Computed values

MFM capacitor at V = 0 (film: Pca21 ZrO2 (001), both electrodes: W (110)), 8 cation planes thick, bcc W strained to fit the film, abrupt single-domain model, polarization counted from cubic fluorite, with 1/2 H added for each outermost cation at its top interface, polarized toward the top interface by PBEsol on r²SCAN+rVV10 geometries (remark: the same calculation in HSE06 missed its lab check) => φBn at the interface where P points from the electrode into the film 1.32 eV, conduction-band offset from the electrode Fermi level (P toward the interface) 1.46 eV, hole barrier height for polarization directed away from the interface 2.53 eV, EF − EV at the interface that the polarisation points towards 2.39 eV
orthorhombic (Pca2_1) Hf0.5Zr0.5O2(001) ferroelectric capacitor with O-terminated IrO2(100) electrodes at zero bias, 10 cation planes thick, ordered alloy, rutile IrO2 strained to fit the film, abrupt single-domain model, polarization counted from cubic fluorite by PBEsol with a finer k-mesh on r²SCAN+rVV10 geometries (remark: the same calculation in HSE06 missed its lab check; the film became distorted at an interface) => φBn at the interface where P points from the electrode into the film 3.14 eV, conduction-band offset from the electrode Fermi level (P toward the interface) 1.27 eV, hole barrier height for polarization directed away from the interface 0.87 eV, EF − EV at the interface that the polarisation points towards 2.75 eV